First-principles data

H-passivated 2×1 Si(100) surface with each dimer atom capped by a single H, one impact of a neutral 25 eV Kr atom, at the instant of maximum force on the projectile, normal incidence onto a 0 K slab, aimed 0.1 Å from the highest Si, flight line 0.58 Å from H (1.4 Å above the top) and 0.10 Å from Si (at the top) | DFT (r2SCAN) (remark: not checked against measurements; one trajectory, not a mean) | E_pot relative to the resting slab plus the isolated projectile 8.73 eV
non-crystalline Ga2O3, O atom (bonded to 3 Ga; 2.75 Å from the defect) at interstitial H (charge +1; as a hydroxyl; nearest metals Ga at 2.4 Å, Ga at 2.4 Å, Ga at 2.6 Å, Ga at 2.7 Å and Ga at 3.4 Å) | DFT (r2SCAN) (remark: such values missed their lab check; a learned potential made the glass) | ¹⁷O NMR quadrupolar coupling parameter C_Q 6.24 MHz | EFG asymmetry parameter η 0.49
amorphous HfO2 with 6.7 F per nm², C atom (bonded to 3 H and Al; C-Al 1.97 Å) of intact adsorbed AlMe2Cl, coverage 0.84 per nm² | r²SCAN on r²SCAN+rVV10 geometries (remark: one small patch, and a learned potential made the glass; the surface is metastable, as it has a lower form) | atoms-in-molecules (AIM) charge on C in the ground state -0.77 e | Bader atomic charge q(C) in the core-hole final state, hole charge counted -1.38 e | adsorbate Bader electron gain in the core-hole state (overstates charge transfer) 0.11
HfZrO4 (space group Pc), S on O's site, polar orthorhombic phase, Hf and Zr in alternate (001) planes, charge +1, spin 1/2, on the O site with 2 Hf and 1 Zr at a mean 2.11 Å, about C1 symmetry, nucleus: O with 2 Hf at 2.15 to 2.25 Å and 2 Zr at 2.18 to 2.23 Å, 2.88 Å from the atom with the most spin | hybrid DFT (HSE06) (remark: this charge is never the stable one) | isotropic hyperfine interaction with the oxygen-17 nucleus -6.94 MHz | ¹⁷O dipolar hyperfine coupling T (A∥ = a_iso + 2T) -3.44 MHz | nuclear quadrupole coupling constant of ¹⁷O -1.62 MHz | EFG asymmetry parameter η 0.36 | integrated spin magnetization in the atom's Voronoi volume 0.020 electrons | local s-channel spin population (PAW-sphere projection) 0.001 electrons
non-crystalline InGaZnO4, In atom (bonded to 6 O; 3.56 Å from the defect) at an O vacancy with one H 2.3 Å away (charge +1; as H on metal; the missing O was bonded to 1 In, 1 Ga and 2 Zn; the metals nearest to the vacant site are Ga at 2.0 Å, Zn at 2.2 Å, Zn at 2.4 Å, In at 3.0 Å and Ga at 3.1 Å) | DFT (r2SCAN) (remark: such values missed their lab check, which had only other elements; a learned potential made the glass) | C_Q (e²qQ/h) of ¹¹⁵In -104 MHz | EFG asymmetry parameter η 0.58
(100)-oriented orthorhombic Hf0.5Zr0.5O2 on amorphous SiO2, Si atom (bonded to 4 O at 1.57 to 1.68 Å; 2.8 Å from the defect's centre; 1.0 Å into the amorphous SiO2 from the interface) at an O vacancy with added F (charge +1; 0.4 Å into the orthorhombic Hf0.5Zr0.5O2 from the interface) in a stack | hybrid DFT (HSE06) (remark: one small model of the interface; the alloy is an ordered stand-in) | ground-state intrinsic atomic orbital (IAO) charge on the silicon atom 1.77 e
amorphous Ni60Nb40 with one Ni atom replaced by Au, mean across local environments, one per site | RPBE on r²SCAN geometries (remark: not checked against measurements; a learned potential made the glass; only 2 sites gave a value; sites were chosen for an easy hop of the host's atom) | impurity–vacancy binding energy with a neighboring V_Ni (positive values mean attraction) 0.27 eV | vacancy-mediated migration barrier into an adjacent Ni vacancy 0.12 eV
surface reaction HCHO_ads → HCO_ads + H_ads on Ru(0001) with 9.8 × 10¹⁴ cm⁻² of preadsorbed CO, supercell area of 1.02 nm² | harmonic transition-state theory on optB88-vdW//rev-vdW-DF2 (remark: the same calculation in rev-vdW-DF2 missed its lab check on clean surfaces' barriers; any barrier to entering the layer is left out) | log10(reaction probability per collision from the gas) at 300 °C, site blocking by the layer ignored 0.0
protonolysis reaction SiBr4(g) + CH3CH2OH(g) → SiBr3OCH2CH3(g) + HBr(g) | ωB97X-D3(BJ) | ΔS‡ (298 K, 1 bar, singlet path, vs. separated reactants) -171.1 J/(mol K) | ΔE_ZPE (singlet TS minus separated reactants) -0.1 kJ mol⁻¹
N vacancy with added H and F near the interface of Al2O3 on GaN(0001), distance from interface 1 1.5 Å, within GaN, (0001) Ga-face in contact with Al2O3 | hybrid DFT (HSE06) (remark: one site in one model; a metastable level; this method missed its lab check) | (0/-1) charge transition level above the VBM of GaN 2.12 eV
3C-SiC (F-43m) with Zn on 3.12% of the Si sites (1.5×10²¹ cm⁻³), periodic array of neutral dopants, at the undoped r2SCAN lattice, no spin-orbit coupling | DFT (r2SCAN) (remark: not checked against measurements; its carriers are neither clearly free nor bound; the valence band edge is ill-defined) | energy shift on doping of the lowest component of the split valence band maximum in the minority-spin channel -0.262 eV | minority-spin spectral weight carried by the lowest level arising from the splitting of the valence band maximum (VBM) 57 % | doping-induced energy shift of the second-lowest VBM sublevel, minority spin 0.596 eV | spectral weight of the second-lowest-energy component of the split valence band maximum in the minority-spin channel 40 %
tetragonal SrTiO3, Re substituting for Ti, net magnetization 1 μB (q = +2), 2 μB (q = +1) | HISS (remark: depends on the cell's size; may include a distortion of the host itself; this method missed its lab check) | (+1/+2) thermodynamic transition level above the valence band edge 2.60 eV | (+1/+2) thermodynamic transition level below the conduction band edge 1.46 eV
glassy La2Si2O7, reaction Si-O + H2 → Si-H + H-O of one molecule with one Si-O bond, at a representative 1.63 Å Si–O bond, with the attacked Si coordinated by 4 O, and the leaving O by 1 Si and 2 La at 103° and 134° to that bond | transition-state theory on r²SCAN+rVV10 (remark: not checked against measurements; a learned potential made the glass; other bonds change too; may be several orders of magnitude too high; the search is unsure in glasses with a metal; the highest of 2 saddles; no tunnelling or back reaction) | common logarithm of the rate per bond in s⁻¹ at sorption equilibrium with 1 bar of gas at 25 °C -38.5
amorphous multicomponent oxide with In, Ga and Zn cations in a mole ratio of 5:1:3, In atom (with a share of the trapped electrons; neighbours O at 2.13, 2.18 and 2.29 Å; nearest metal Zn at 2.63 Å; 2.85 Å from the defect) at interstitial H (charge -1; as a hydroxyl; nearest metals Ga at 2.3 Å, Zn at 2.4 Å, In at 2.7 Å, Zn at 2.8 Å and In at 2.9 Å) | HSE06 on r²SCAN geometries (remark: such values missed their lab check, which had only other elements; a learned potential made the glass; it may ionize in a larger cell; metals trap two of the electrons, and in HSE06 such forms are almost never as stable as charge +1; includes a lasting rearrangement of the glass) | C_Q (e²qQ/h) of ¹¹⁵In 188 MHz | EFG asymmetry parameter η 0.83
SrTiO3-based perovskite alloy with 1 Bi on the Sr sublattice and 1 Sc on the Ti sublattice per 8 formula units, one quasi-random cell, stress-free, space group R3, pseudocubic axes a ≤ b ≤ c, single domain at 0 K and fixed strain | DFT (LDA) (remark: the same calculation in r2SCAN+rVV10 missed its lab check; the cell is polar, so this may be a frozen ferroelectric's response; omits the quantum motion that keeps real SrTiO3 non-polar) | secant permittivity along c between ±1 MV/cm 78.1 | induced polarization P_ind at E = 1 MV/cm (along c, stiffer polarity) 5.29 μC cm⁻² | stored energy density U for a 1 MV/cm field in the less polarizable sense of the c axis 2.52 J/cm³ | polarization change ΔP from 0 to 1 MV/cm along the softer of the ±c directions 8.36 μC cm⁻² | c-axis energy storage density (ESD) at 1 MV/cm for the softer polarity 4.68 J/cm³
adsorbed SiH3Cl on Si-terminated CoSi2(111) carrying 9.9 pre-adsorbed Cl per nm², supercell area of 1.12 nm² | optB88-vdW//rev-vdW-DF2 (remark: the same calculation in rev-vdW-DF2 missed its lab check on clean surfaces; the surface itself rearranges; the layer has a lower arrangement that the search missed; may include a further rebuilding of the surface) | chemisorption or physisorption energy (negative if bound) -0.35 eV | adsorption energy difference from the bare surface (positive if weaker) 0.01 eV